a free-standing (101) film of 8 cation layers cut from polar orthorhombic (Pca21) Hf0.5Zr0.5O2, polar axis c, Hf and Zr in alternate planes, with 2 × (OH⁻ added on the positive face and H⁺ added on the negative face) per 37 Å² cell by one-shot HSE06 on r²SCAN+rVV10 orbitals and geometries (remark: not checked against measurements; includes the effect of the field from its faces' net charge; the bare film is only metastable; it may have no barrier to the lower form; only metastable) → reaction energy ΔE per +/− charge pair deposited on the surfaces of the adsorbate-free slab, with H2O as reactant (negative if downhill) -1.518 eV